Computed values

- adatom of vanadium on free-standing monolayer 2H-WS2: HSE06 (remark: such sites, shapes and spins missed their lab check) vertical distance of V above the outermost atomic plane, charge +1 1.56 Å, Bader charge of the V atom in charge state +1 1.00 e, μ_spin, net, at charge 0 5 Bohr magnetons, nearest-neighbour V–S distance in charge state 0 2.31 Å, vertical distance of V above the outermost atomic plane, charge 0 1.34 Å, Bader charge of the V atom in charge state 0 0.91 e